Simulation summary

Q: What does r2SCAN+rVV10 give for Cr(110) on top of V2C(110) (ζ-Fe2N structure)?
A: The ideal work of separation is 3.90 J/m², the work of adhesion W_ad (at most 2γ_metal) is 3.90 J/m², the contact angle is 76 deg and the interface distance d_int is 1.75 angstrom.

Task: estimate the r²SCAN result for Si in place of Ge at the interface of TiGe2(010) on Ge(001) (1.24×10¹⁴ per cm²) (remark: the Fermi level reaches a band edge; an idealized interface; this method failed its lab check).
Answer: ΔSBH for electrons (doped − undoped) 0.00 eV